Computed values

Task: estimate the transition-state theory on HSE06-D3(BJ)//r²SCAN+rVV10 result for the reaction O-H* + RuCpEt(CO)2 → O-Ru(C5H5)(CO)2* + C2H6 (RuCpEt(CO)2 = dicarbonyl(cyclopentadienyl)(ethyl)ruthenium) at a full inhibitor layer of bis(dimethylamino)dimethylsilane (bound by SiMe2(NMe2)2 + H* → SiC4H12N* + C2H7N; 0.7 per nm²) on methylated amorphous SiO2 (a model of SiOCH), with 2.8 Si-CH3 and 1.4 OH per nm² (1.45 nm² cell, gas at 10 Pa) (remark: not checked against measurements; an unconfirmed saddle; one patch of a glass that a learned potential made; the separated products may be too high; the slab may have a lower form; with estimated vibrations).
Answer: lg(r_net / s⁻¹) per site, competing pathways excluded, T = 150 °C -20.8, lg(r_net / s⁻¹) per site, competing pathways excluded, T = 250 °C -17.1 and lg(r_net / s⁻¹) per site, competing pathways excluded, T = 350 °C -14.5